| Compound | System | Theory | Remark | Mean initial-state O 1s core-level shift (CLS) in binding energy vs. the same atoms without the defect [eV] |
|---|---|---|---|---|
| a-InGaZnO4 at a low density of 4.75 g/cm³ | 9 non-hydroxyl O atoms (those within 4 Å of the defect) at interstitial H (charge -1; as a hydroxyl; nearest metals In at 2.5 Å, Zn at 2.6 Å, In at 2.8 Å, Zn at 2.8 Å and Zn at 2.8 Å) | r2SCAN | not checked against measurements; a learned potential made the glass; metals trap two of the electrons, and in HSE06 such forms are almost never as stable as charge +1; includes a lasting rearrangement of the glass; without the cell's charged background, about 0.2 eV higher per unit of positive charge | -0.05 |